DFT results

alpha-cristobalite SiO2 (101) surface carrying 4.9 × 10¹⁴ single silanols/cm², band of the Si-O stretch of OH bonded to Si (mixed with the bend of OH bonded to Si; the lower in wavenumber of 2 such; one mode per cell) at the reacting site after the step O-HfCl2(OH)* + H2O → O-HfCl(OH)2* + HCl (earlier: HfCl4 binds at O-H and loses Cl as HCl, then H2O replaces the grafted group's Cl with OH, releasing HCl), simulation cell of 1.6 nm² by DFT-PBEsol (remark: such values missed their lab check in r2SCAN+rVV10; the product may have lower forms) → harmonic normal-mode frequency 943 cm⁻¹